AgHgInTe3 (Cc) by B1WC (remark: doubtful: it includes the strain energy of another functional's geometry) → energy measured from that of the Cm ordering with an unlike-pair fraction of 71% -3.121 meV/atom
CuZnGaSe3 (Cc) by B3LYP (remark: doubtful: it includes the strain energy of another functional's geometry) → energy measured from that of the Cm ordering with an unlike-pair fraction of 71% -1.669 meV/atom
BeCuGaSe3 (#8), Cm ordering, 57% unlike pairs by HSE06 → energy measured from that of the Cm ordering with an unlike-pair fraction of 71% 36.45 meV/atom
AgZnAlSe3 (Cm), Cm order with 57% unlike pairs by GAM (remark: doubtful: it includes the strain energy of another functional's geometry) → energy measured from that of the Cm ordering with an unlike-pair fraction of 71% 10.11 meV/atom